First-principles data

Within r²SCAN+rVV10, HgZnTe2 in I-42d is found to have a me* in the ab plane of 0.057 mₑ and an electron effective mass along the c axis of 0.059 mₑ.

Within r²SCAN+rVV10, BaAuSe2 in P4mm is found to have a reflectivity at 450 nm of 28 %, a reflectivity at 550 nm of 37 %, a reflectivity at 633 nm of 36 % and a reflectivity at 650 nm of 35 %.

Within r²SCAN+rVV10, K2NbBrCl6 in P1 is found to have a conduction-band effective mass at 2° from [1−10] of 2.6 mₑ, a conduction-band effective mass at 10° from [111] of 7.9 mₑ and a conduction-band effective mass at 15° from [01−1] of 14 mₑ.

Mg4Pt2In5 in P2/m was studied in r²SCAN, where its average QTAIM charge of Mg equals 1.58 e, its average QTAIM charge of Pt equals -2.02 e and its average QTAIM charge of In equals -0.45 e.

Within r²SCAN+rVV10 shifted to the HSE06 gap, K3LiNp2S6 in C2/m is found to have a RI (λ = 589 nm, ⊥ ab plane) of 2.14, an index of refraction at 589 nm along a principal axis tilted 32° from a of 2.34 and a refractive index at 589 nm in a direction 32° from the b axis of 2.40.

Sc2Ir3Zn in P-3m1 was studied in r²SCAN (remark: metallic, and in good metals electrons carry most of the heat), where its PBEsol Wiedemann-Franz electronic thermal conductivity κel at room temperature equals 160 W/m·K, its Pugh's ductility index (B/G) equals 2.41, its longitudinal wave speed cL equals 4.75 km/s, its transverse elastic wave velocity vt equals 2.45 km/s, its average acoustic velocity equals 2.75 km/s, its Debye temp. equals 328 K and its glass limit of κ_lat equals 0.86 W/m·K.

Within r²SCAN, ZrPd2Zn2 in C2/m is found to have a wavelength at the reflectance minimum of 390 nm and a R at the reflectance dip of 43 %.

Rb2AgLuI6 in Fm-3m was studied in r²SCAN+rVV10, where its average electron effective mass equals 0.26 mₑ.